First-principles data

Formula & Case & Method & Remark & Thermochemical threshold at 0 K [eV] \\
\hline
gas-phase dissociative ionization e⁻ + BCl3(PMe3) → BCl3 + PMe3⁺ + 2 e⁻ & - & PBE0-D3(BJ)//ωB97X-D3(BJ) & not checked against measurements & 8.98 \\
gas-phase ion-pair formation e⁻ + n-C4F9 → 1-C4F8⁺ + F⁻ + e⁻ & parent molecule: nonafluorobutyl radical & PBE0-D3(BJ)//ωB97X-D3(BJ) & not checked against measurements & 9.38 \\
gas-phase ion-pair dissociation e⁻ + ClO$_3$F → ClO$_3$⁺ + F⁻ + e⁻ & - & CCSD(T)//ωB97X-D3(BJ) & not checked against measurements & 10.28 \\
dissociative electron ionisation of an isolated BHFCl molecule giving neutral BHCl, F⁺ and 2 outgoing electrons & - & r2SCAN-D4//ωB97X-D3(BJ) & not checked against measurements & 24.58 \\
gas-phase dissociative electron attachment e⁻ + GeMe2(tBu) → GeMe2 + tBu⁻ & - & r2SCAN-D4//ωB97X-D3(BJ) & not checked against measurements; a structure keeps a stray imaginary mode & 1.86 \\
gas-phase dissociative electron attachment e⁻ + ZrCpCl → ZrCp + Cl⁻ & - & r2SCAN-D4//ωB97X-D3(BJ) & not checked against measurements; a ground state's spin is unsure & 1.97 \\
loss of Cl⁻ from MoO$_2$Cl$_2$(OH$_2$) on gas-phase electron attachment to leave neutral MoO$_2$Cl(OH$_2$) & - & r2SCAN-D4//ωB97X-D3(BJ) & not checked against measurements & 0.20 \\
the gas-phase dissociative ionization e⁻ + In(CF3)2 → In(CF3) + CF3⁺ + 2 e⁻ & - & ωB97M-V//ωB97X-D3(BJ) & not checked against measurements & 9.83 \\
gas-phase dissociative ionization e⁻ + AlMe(CF3) → Al(CF3) + CH3⁺ + 2 e⁻ & - & B2GP-PLYP-D3(BJ)//ωB97X-D3(BJ) & not checked against measurements & 11.59 \\
gas-phase dissociative ionization e⁻ + GaMeF2 → GaMeF + F⁺ + 2 e⁻ & - & r2SCAN-D4//ωB97X-D3(BJ) & not checked against measurements & 22.93 \\
the gas-phase dissociative ionization e⁻ + Mo(NtBu)Cl → MoCl + NtBu⁺ (rearranged) + 2 e⁻ & - & PBE0-D3(BJ)//ωB97X-D3(BJ) & not checked against measurements & 10.41 \\
gas-phase ion-pair formation e⁻ + GeH2(OMe2) → GeH2⁻ + Me2O⁺ + e⁻ & - & PBE0-D3(BJ)//ωB97X-D3(BJ) & not checked against measurements & 9.12 \\
the gas-phase dissociative electron attachment e⁻ + BCl2(NMe2) → BCl2 + NMe2⁻ & - & B2GP-PLYP-D3(BJ)//ωB97X-D3(BJ) & not checked against measurements & 4.88 \\
gas-phase dissociative ionization e⁻ + GaCpCl2 → GaCpCl + Cl⁺ + 2 e⁻ & - & B2GP-PLYP-D3(BJ)//ωB97X-D3(BJ) & not checked against measurements & 17.04 \\
loss of I⁻ from CH$_3$I on gas-phase electron attachment to leave neutral CH$_3$ & - & ωB97M-V//ωB97X-D3(BJ) & not checked against measurements & -0.61 \\
gas-phase ion-pair formation e⁻ + Zn(NHtBu) → Zn⁺ + NHtBu⁻ + e⁻ & - & r2SCAN-D4//ωB97X-D3(BJ) & not checked against measurements & 9.65 \\
the gas-phase dissociative electron attachment e⁻ + Ru(PF3)3 → Ru(PF3)2⁻ + PF3 & - & ωB97M-V//ωB97X-D3(BJ) & not checked against measurements; a ground state's spin is unsure & -0.36 \\
gas-phase ion-pair formation e⁻ + GaMePh → GaMe⁺ + Ph⁻ + e⁻ & - & r2SCAN-D4//ωB97X-D3(BJ) & not checked against measurements & 8.72 \\
gas-phase ion-pair formation e⁻ + Cu(NH2)(acac) → Cu(acac)⁺ + NH2⁻ + e⁻ & acac: acetylacetonato & B2GP-PLYP-D3(BJ)//ωB97X-D3(BJ) & not checked against measurements & 9.43 \\
the gas-phase ion-pair formation e⁻ + GaMe2(GeH3) → GaMe(GeH3)⁺ + CH3⁻ + e⁻ & - & PBE0-D3(BJ)//ωB97X-D3(BJ) & not checked against measurements & 9.17 \\
the gas-phase ion-pair formation e⁻ + RuCpH(CO)2 → RuCp(CO)2⁺ + H⁻ + e⁻ & - & B2GP-PLYP-D3(BJ)//ωB97X-D3(BJ) & not checked against measurements & 9.57 \\
gas-phase dissociative electron attachment e⁻ + InMe2(SiH3) → InMe2⁻ + SiH3 & - & PBE0-D3(BJ)//ωB97X-D3(BJ) & not checked against measurements & 1.44 \\
gas-phase ion-pair formation e⁻ + RhCp(CO)(PMe3) → Rh(CO)(PMe3)⁺ + Cp⁻ + e⁻ & - & PBE0-D3(BJ)//ωB97X-D3(BJ) & not checked against measurements & 7.99 \\
dissociative electron attachment to gas-phase Ir(CO)$_2$(NO) producing Ir(CO)(NO)⁻ and CO & - & ωB97M-V//ωB97X-D3(BJ) & not checked against measurements; spin-contaminated & 0.09 \\
gas-phase dissociative ionization e⁻ + MnMe(CO) → Mn(CO) + CH3⁺ + 2 e⁻ & - & PBE0-D3(BJ)//ωB97X-D3(BJ) & not checked against measurements; a structure keeps a stray imaginary mode; a ligand is only loosely held, with no true bond & 12.44 \\
gas-phase DI channel e⁻ + OsOCl$_4$ → 2e⁻ + OsCl$_4$⁺ + O & - & ωB97M-V//ωB97X-D3(BJ) & not checked against measurements & 13.59 \\
gas-phase dissociative ionization e⁻ + GaMe2(SiMe3) → GaMe(SiMe3)⁺ + CH3 + 2 e⁻ & - & r2SCAN-D4//ωB97X-D3(BJ) & not checked against measurements & 8.41 \\
dissociative electron attachment to gas-phase TiCl(NH$_2$)$_2$ forming NH$_2$⁻ and TiCl(NH$_2$) & - & r2SCAN-D4//ωB97X-D3(BJ) & not checked against measurements & 3.47 \\
gas-phase dissociative electron attachment e⁻ + BMe3(OH2) → BMe2(OH2)⁻ (as loosely held pieces) + CH3 & - & PBE0-D3(BJ)//ωB97X-D3(BJ) & not checked against measurements & 3.74 \\
loss of F⁻ from NbF$_2$ on gas-phase electron attachment to leave neutral NbF & - & B2GP-PLYP-D3(BJ)//ωB97X-D3(BJ) & not checked against measurements & 3.35 \\
gas-phase dissociative electron attachment e⁻ + CF3CF=CH2 → CF3⁻ + CH2=CF & parent molecule: 2,3,3,3-tetrafluoropropene & r2SCAN-D4//ωB97X-D3(BJ) & not checked against measurements & 2.71 \\
gas-phase dissociative ionization e⁻ + InMe(OMe)2 → InMe(OMe)⁺ + OCH3 + 2 e⁻ & - & PBE0-D3(BJ)//ωB97X-D3(BJ) & not checked against measurements & 9.44 \\